Calculated properties

transition-state theory on HSE06-D3(BJ)//r2SCAN+rVV10 run on bare amorphous HfO2, tricarbonyl(trimethylenemethane)ruthenium adsorbed on a full inhibitor layer of aniline (bound by aniline → C6H6N* + H*; 1.7 per nm²), 1.19 nm² cell (remark: not checked against measurements; one patch of a glass that a learned potential made; with estimated vibrations) finished: Arrhenius activation energy for molecular desorption (250 °C) = 0.79 eV, log10(k_des/s⁻¹) for molecular desorption at 150 °C = 8.1, log10(k_des/s⁻¹) for molecular desorption at 250 °C = 9.9, log10(k_des/s⁻¹) for molecular desorption at 350 °C = 11.1
transition-state theory on rev-vdW-DF2//r2SCAN+rVV10 run on clean W(110) surface, dimethylbis(methylcyclopentadienyl)hafnium adsorbed on a full inhibitor layer of bis(dimethylamino)dimethylsilane (bound by SiMe2(NMe2)2 → SiC4H12N* + C2H6N*; 1.3 per nm²), less one molecule per cell,, 1.48 nm² surface unit cell (remark: not checked against measurements; the inhibitors move aside, over an unknown barrier; with estimated vibrations) finished: Arrhenius activation energy for molecular desorption (250 °C) = 1.82 eV, log10(k_des/s⁻¹) for molecular desorption at 150 °C = -1.5, log10(k_des/s⁻¹) for molecular desorption at 250 °C = 2.7, log10(k_des/s⁻¹) for molecular desorption at 350 °C = 5.4
transition-state theory on rev-vdW-DF2//r2SCAN+rVV10 run on OH-terminated disordered RuO₂ layer on Ru(0001) at 3.8 OH/nm², modelling native ruthenium oxide, tris(acetylacetonato)ruthenium adsorbed, 1.57 nm² surface unit cell (remark: not checked against measurements; its electronic state is in doubt; one patch of a glass that a learned potential made) finished: Arrhenius activation energy for molecular desorption (250 °C) = 1.31 eV, log10(k_des/s⁻¹) for molecular desorption at 150 °C = 5.7, log10(k_des/s⁻¹) for molecular desorption at 250 °C = 8.7, log10(k_des/s⁻¹) for molecular desorption at 350 °C = 10.7, log10(k_des/s⁻¹) for molecular desorption at 450 °C = 12.2
transition-state theory on optB88-vdW//r2SCAN+rVV10 run on bare Ru(0001), H2O adsorbed on a full inhibitor layer of 1-hexyne (bound by BuCCH → C6H9* + ½ H2; 6.3 per nm²), 1.57 nm² cell (remark: r2SCAN+rVV10 missed its lab check on layers' densities and losses) finished: Arrhenius activation energy for molecular desorption (250 °C) = 0.06 eV, log10(k_des/s⁻¹) for molecular desorption at 150 °C = 12.4, log10(k_des/s⁻¹) for molecular desorption at 250 °C = 12.6, log10(k_des/s⁻¹) for molecular desorption at 350 °C = 12.7, log10(k_des/s⁻¹) for molecular desorption at 450 °C = 12.7
transition-state theory on ωB97M-V//r2SCAN+rVV10 run on alpha-cristobalite SiO₂(101) with 4.9 surface hydroxyls per nm² present as single silanols, tricarbonyl(trimethylenemethane)ruthenium adsorbed on a full inhibitor layer of (dimethylamino)trimethylsilane (bound by SiMe3(NMe2) + H* → SiC3H9* + C2H7N; 2.5 per nm²), less one molecule per cell,, 1.63 nm² surface unit cell (remark: not checked against measurements; with estimated vibrations) finished: Arrhenius activation energy for molecular desorption (250 °C) = 0.68 eV, log10(k_des/s⁻¹) for molecular desorption at 150 °C = 9.4, log10(k_des/s⁻¹) for molecular desorption at 250 °C = 11.0, log10(k_des/s⁻¹) for molecular desorption at 350 °C = 12.0
transition-state theory on optB88-vdW//r2SCAN+rVV10 run on clean Cu(111) surface, bis(cyclopentadienyl)dimethylhafnium adsorbed on a full inhibitor layer of butanethiol (bound by BuSH → C4H9S* + ½ H2; 6.1 per nm²), less one molecule per cell,, 1.48 nm² surface unit cell (remark: not checked against measurements; with estimated vibrations) finished: Arrhenius activation energy for molecular desorption (250 °C) = 0.69 eV, log10(k_des/s⁻¹) for molecular desorption at 150 °C = 9.6, log10(k_des/s⁻¹) for molecular desorption at 250 °C = 11.2, log10(k_des/s⁻¹) for molecular desorption at 350 °C = 12.2
transition-state theory on rev-vdW-DF2//r2SCAN+rVV10 run on amorphous Si3N4 with 4.3 NH2 and 4.3 NH per nm², tricarbonyl(trimethylenemethane)ruthenium adsorbed on a full inhibitor layer of 1,2-ethanedithiol (bound by ethanedithiol + NH2* → C2H5S2* + NH3; 3.4 per nm²), less one molecule per cell,, 1.16 nm² cell (remark: not checked against measurements; one patch of a glass that a learned potential made; the reference layer relaxed to a lower form; the slab has a lower form; with estimated vibrations) finished: Arrhenius activation energy for molecular desorption (250 °C) = 0.58 eV, log10(k_des/s⁻¹) for molecular desorption at 150 °C = 10.6, log10(k_des/s⁻¹) for molecular desorption at 250 °C = 12.0, log10(k_des/s⁻¹) for molecular desorption at 350 °C = 12.9
transition-state theory on r2SCAN+rVV10 run on amorphous Ta2O5 with 4.7 OH per nm², carrying the product of O-H* + Ru(cymene)(chd) → O-Ru(cymene)(chd·H)*, H2 adsorbed, 1.27 nm² cell (remark: not checked against measurements; one patch of a glass that a learned potential made; the slab has a lower form) finished: Arrhenius activation energy for molecular desorption (250 °C) = 0.04 eV, log10 of the prefactor of molecular desorption in s⁻¹ at 250 °C = 13.4, log10(k_des/s⁻¹) for molecular desorption at 150 °C = 12.9, log10(k_des/s⁻¹) for molecular desorption at 250 °C = 13.0, log10(k_des/s⁻¹) for molecular desorption at 350 °C = 13.1, log10(k_des/s⁻¹) for molecular desorption at 450 °C = 13.1
transition-state theory on rev-vdW-DF2//r2SCAN+rVV10 run on clean Pt(111) surface, tetrakis(dimethylamido)hafnium adsorbed on a full inhibitor layer of butylphosphonic acid (bound by BuPO3H2 → PC4H10O3* + ½ H2; 4.8 per nm²), 1.67 nm² surface unit cell (remark: not checked against measurements; with estimated vibrations) finished: Arrhenius activation energy for molecular desorption (250 °C) = 1.04 eV, log10(k_des/s⁻¹) for molecular desorption at 150 °C = 10.5, log10(k_des/s⁻¹) for molecular desorption at 250 °C = 12.9
transition-state theory on rev-vdW-DF2//r2SCAN+rVV10 run on bare TiN(100), MoCl5 adsorbed on a full inhibitor layer of 1,2-ethanedithiol (bound by ethanedithiol → C2H5S2* + ½ H2; 3.4 per nm²), less one molecule per cell,, 1.78 nm² cell (remark: not checked against measurements; the reference layer relaxed to a lower form; with estimated vibrations) finished: Arrhenius activation energy for molecular desorption (400 °C) = 3.10 eV, log10(k_des/s⁻¹) for molecular desorption at 250 °C = -10.6, log10(k_des/s⁻¹) for molecular desorption at 400 °C = -3.9, log10(k_des/s⁻¹) for molecular desorption at 550 °C = 0.3
transition-state theory on optB88-vdW//r2SCAN+rVV10 run on bare Mo(110), triisobutylaluminium adsorbed on a full inhibitor layer of aniline (bound by aniline → C6H6N* + ½ H2; 2.6 per nm²), 1.54 nm² cell (remark: not checked against measurements; with estimated vibrations) finished: Arrhenius activation energy for molecular desorption (250 °C) = 1.21 eV, log10(k_des/s⁻¹) for molecular desorption at 150 °C = 5.0, log10(k_des/s⁻¹) for molecular desorption at 250 °C = 7.8, log10(k_des/s⁻¹) for molecular desorption at 350 °C = 9.7
transition-state theory on ωB97M-V//r2SCAN+rVV10 run on 4H-SiC(0001), with one OH on each top Si atom, bis(cyclopentadienyl)ruthenium adsorbed, 0.98 nm² cell (remark: not checked against measurements; on the hexagonally stacked one of this polytype's two terraces) finished: Arrhenius activation energy for molecular desorption (250 °C) = 0.51 eV, log10(k_des/s⁻¹) for molecular desorption at 150 °C = 10.1, log10(k_des/s⁻¹) for molecular desorption at 250 °C = 11.3, log10(k_des/s⁻¹) for molecular desorption at 350 °C = 12.1, log10(k_des/s⁻¹) for molecular desorption at 450 °C = 12.7
transition-state theory on HSE06-D3(BJ)//r2SCAN+rVV10 run on amorphous MoO3 with 4.1 OH per nm² (a model of molybdenum's native oxide), dicarbonyl(methylcyclopentadienyl)(nitrosyl)molybdenum adsorbed, 1.46 nm² cell (remark: not checked against measurements; one patch of a glass that a learned potential made) finished: Arrhenius activation energy for molecular desorption (250 °C) = 0.95 eV, log10(k_des/s⁻¹) for molecular desorption at 150 °C = 7.1, log10(k_des/s⁻¹) for molecular desorption at 250 °C = 9.3, log10(k_des/s⁻¹) for molecular desorption at 350 °C = 10.8, log10(k_des/s⁻¹) for molecular desorption at 450 °C = 11.8
transition-state theory on ωB97M-V//r2SCAN+rVV10 run on amorphous Al2O3 with 7.2 OH per nm², carrying the product of O-H* + Ru(acac)2(CO)2 → O-Ru(acac)(CO)2* + Hacac, H2 adsorbed, 2.22 nm² surface unit cell (remark: not checked against measurements; one patch of a glass that a learned potential made; the slab has a lower form) finished: Arrhenius activation energy for molecular desorption (250 °C) = 0.79 eV, log10(k_des/s⁻¹) for molecular desorption at 150 °C = 6.0, log10(k_des/s⁻¹) for molecular desorption at 250 °C = 7.8, log10(k_des/s⁻¹) for molecular desorption at 350 °C = 9.0, log10(k_des/s⁻¹) for molecular desorption at 450 °C = 9.9